Compound & Symmetry & Case & Method & Average DOS within approximately ±0.2 eV of the Fermi level [states/eV per atom] \\
\hline
tetragonal RuCoAl$_2$ & P4/mmm, no. 123 & (110) surface, 6.2 Å film & DFT (LDA) & 1.104 \\
Hf2CuAl3 & Cm & (010) surface, 6.4 Å film & DFT-PBE & 0.688 \\